Simulation summary

crystal	space group	method	DOS within ~0.2 eV of EF [states/eV per atom]	average electron speed at the Fermi level [10⁵ m/s]
ZnAl3	C2/m	vdW-DF3-opt1	0.367	11.06